intermetallic LuIrIn in P-62m, No. 189 by r²SCAN+rVV10 => ΔEf -0.78 eV atom⁻¹
HfWSi in P-62m by r2SCAN => ΔEf -0.54 eV atom⁻¹